InSb (F-43m) with Ge on 3.12% of the In sites (4.5×10²⁰ cm⁻³), periodic array of neutral dopants, at the undoped r2SCAN+rVV10 lattice, no spin-orbit coupling | TASK on r2SCAN geometries (remark: not checked against measurements) | energy shift of the top of the valence band on doping, with the cores of the host atoms lined up -0.032 eV | Bloch character retained by the valence band edge 99 % | Ge character of the VBM 0.3 % | energy shift of the bottom of the conduction band on doping, with the cores of the host atoms lined up -0.256 eV | conduction-band-edge spectral weight after doping 79 % | germanium character of the conduction band edge 6.5 %
m-zirconia, tantalum substituting for zirconium paired with yttrium substituting for zirconium, charge 0, atom: Y with 7 O at 2.16 to 2.33 Å, part of the defect | r²SCAN | net Bader charge on Y in the ground state 2.23 e
a-Al₂O₃ (7.2 OH/nm²), C atom (bonded to 2 H and 2 C; one of 2 alike) of intact adsorbed BuOH, coverage 0.90 per nm² | HSE06 ΔSCF on r2SCAN+rVV10 geometries (remark: not checked against measurements; one small patch, and a learned potential made the glass; the surface is metastable, as it has a lower form) | core-level C 1s binding-energy shift (relative to C bonded to 2 H and 2 C in gaseous BuOH, a mean over 2 such atoms) -0.05 eV
gaseous Fe(C12H13)(C5H5) (C12H13 has SMILES C1=CC(CCc2ccc[cH-]2)=CC1), from the crystal with space group P21/c, 4 formula units per primitive cell, an ordered model of a disordered crystal | rev-vdW-DF2 | permanent electric dipole moment (μ) 0.48 D | average Fe–C bond length 2.033 Å
Hf₀.₅Zr₀.₅O₂:Y,P (6.25 and 6.25 cat%, respectively) in the monoclinic P21/c phase, stress-free, one quasi-random Hf14Zr14Y2P2O64 cell | PBEsol | mean static dielectric constant at fixed strain 18.9 | smallest principal component of the clamped static dielectric tensor 16.0 | second-largest principal static permittivity at constant strain 18.4 | highest principal static k value at fixed strain 22.2
Si2N2O (Cmc21), Sb on Si's site, net spin 1 μB at charge -2 and 0 μB at charge -3, in a metastable form at charge -2 | HSE06 (remark: one charge is never the lowest (negative U); the same atoms are lower as another defect; such values missed their lab check) | spectral width of the emission at T = 0 K (h⁺ capture, initial q = -3) 0.56 eV
substitutional B on the Ta site in amorphous Cu₅₀Ta₅₀, mean over sites | r²SCAN (remark: a learned potential made the glass) | Bader partial charge of boron -1.26 e | B Bader volume 11.9 Å³ | atomic magnetic moment of B 0 μB | distance between B and the closest atom 2.22 Å
amorphous Si₃N₄ with surface concentrations [F] = 4.3 nm⁻² and [NH] = 4.3 nm⁻², etch step (*N)3SiF + HF(g) + HF(g) → (*N)2SiF2 + *NH + HF(g) (HF breaking the Si-N back bond, with a second HF as the proton's relay), at the Si that starts bonded to F at 1.58, N at 1.73, N at 1.77 and N at 1.80 Å, whose 1.80 Å bond breaks, 1.16 nm² cell | r2SCAN+rVV10 (remark: not checked against measurements; one patch of a glass that a learned potential made; one site of one small amorphous model; the surface is metastable, as it has a lower form) | total adsorption energy of the two co-adsorbed reactants (negative for exothermic adsorption) -1.18 eV